Task: estimate the HSE06 result for Hg26O25(O3) in C2.
Answer: theoretical least direct gap 2.55 eV, theoretical band gap with spin-orbit coupling 2.61 eV, density 9.44 g/cm³ and energy above competing phases 38 meV/atom